compound, case, functional, remark, reaction energy of the ligand's uptake [eV]
fluorinated (1̄11)-oriented slab of monoclinic ZrO₂ with 18.0 × 10¹⁴ fluorine atoms per cm², "reaction Zr* + TMEDA(g) → Zr(TMEDA)* (TMEDA = tetramethylethylenediamine) at a top Zr atom (originally bonded to already come out onto the surface, 6.4 Å from its site, and has 6 F), in a rebuilt form of the surface, 1.33 nm² cell", r2SCAN+rVV10, "not checked against measurements; the surface has many rebuilt forms, and lower ones may exist; the surface is metastable, as it has a lower form", -2.77
HfF₄ surface with (100) orientation, "reaction HfBr2* + F* + SiBr4(g) → HfBr3* + SiFBr3(g) at a top Hf atom (originally bonded to 6 F), 1.52 nm² cell", r2SCAN+rVV10, not checked against measurements; a state may be metastable, 0.11
MgCl2(10-14), "reaction Mg(PMe3)* + PMe3(g) → Mg(PMe3)2* at a top Mg atom (originally bonded to 5 Cl), 1.56 nm² cell", ωB97M-V//r2SCAN+rVV10, not checked against measurements; a state may be metastable, -0.28
fluorinated (1̄11)-oriented slab of monoclinic ZrO₂ with 18.0 × 10¹⁴ fluorine atoms per cm², "reaction ZrBr2* + F* + SiBr4(g) → ZrBr3* + SiFBr3(g) at a top Zr atom (originally bonded to already come out onto the surface, 6.4 Å from its site, and has 6 F), in a rebuilt form of the surface, 1.33 nm² cell", ωB97M-V//r2SCAN+rVV10, "not checked against measurements; a state may be metastable; the surface has many rebuilt forms, and lower ones may exist; the surface is metastable, as it has a lower form", -0.26
InF3(01-12), "reaction In* + F* + CH3OH(g) → In(OCH3)* + HF(g) at a top In atom (originally bonded to 6 F), 1.17 nm² cell", HSE06-D3(BJ)//r2SCAN+rVV10, not checked against measurements, 0.09
fluorinated anatase TiO₂(101) carrying 10.3 F/nm², "reaction Ti* + F* + Hhfac(g) → Ti(hfac)* + HF(g) at a top Ti atom (originally bonded to 4 O and 2 F), 1.16 nm² cell", ωB97M-V//r2SCAN+rVV10, not checked against measurements, 0.17
LaCl₃ surface with (101̄0) orientation, "reaction La(CH3)* + Cl* + CH4(g) → La(CH3)2* + HCl(g) at a top La atom (originally bonded to 8 Cl), 1.96 nm² cell", HSE06-D3(BJ)//r2SCAN+rVV10, not checked against measurements, 3.03
HfF₄ surface with (100) orientation, "reaction Hf(CH3COO)* + F* + CH3COOH(g) → Hf(CH3COO)2* + HF(g) at a top Hf atom (originally bonded to 6 F), 1.52 nm² cell", ωB97M-V//r2SCAN+rVV10, not checked against measurements, -0.60
α-cristobalite SiO₂(101) with 4.9 F atoms per nm², "reaction Si* + F* + CH3OH(g) → Si(OCH3)* + HF(g) at a top Si atom (originally bonded to 3 O and 1 F), 1.63 nm² cell", r2SCAN+rVV10, not checked against measurements, 0.28
fluorine-passivated α-Al₂O₃(0001) with 10.2 fluorine atoms per nm², "reaction Al(OCH3)* + F* + CH3OH(g) → Al(OCH3)2* + HF(g) at a top Al atom (originally bonded to 3 F and 3 O), in a rebuilt form of the surface, 1.37 nm² cell", ωB97M-V//r2SCAN+rVV10, "not checked against measurements; the starting site has a lower form; the surface has many rebuilt forms, and lower ones may exist", -0.19
MgF2(110), "reaction Mg(NH3)* + NH3(g) → Mg(NH3)2* at a top Mg atom (originally bonded to 5 F), 1.58 nm² cell", r2SCAN+rVV10, not checked against measurements; a state may be metastable, -0.10
Cu(111) with an adatom, "reaction CuCl2* + N2H4(g) → CuCl2(N2H4)* at the added Cu atom (originally bonded to 3 Cu), 1.37 nm² cell", RPBE//r2SCAN+rVV10, not checked against measurements, -0.22